[DFT-PBEsol] W self-diffusion along the coincidence interface of W(001) with TiN(001), surface cell ratio 8:9, misorientation 45°, ε1 = -0.2% and ε2 = -0.2% in TiN (remark: the same calculation in r2SCAN missed its lab check; an idealized interface; may depend on the cell's width): W SIA migration energy along [010] = 2.82 eV, W SIA migration energy along [-100] = 2.82 eV